Calculated properties

* CaF2-type NiSi2, titanium-for-silicon substitution, 1 in 16: PBEsol near-Fermi-level density of states (DOS, window half-width ≈ 0.4 eV) 0.320 states/eV per atom
* rhombohedral Zr3C2 (zirconium carbide) (R-3m, no. 166): r2SCAN cell parameter a 3.340 Å, c-axis length 24.40 Å